Computed values

According to PBEsol, WZr2TiN4 in Pmm2, #25 has a Debye temperature (elastic) of 638.2 K.

According to PBEsol, Ag2Al2Se3Te in C2 (remark: without LO-TO splitting) has a top zone-centre optical mode of 348 cm⁻¹.

At the PBEsol level, VCo2Zn in I4/mmm, #139 shows a net magnetization of 0.25 μ_B/atom.

At the HSE06 level, Sr2Nb2O7 in C2/m shows a ΔEf of -2.99 eV/atom.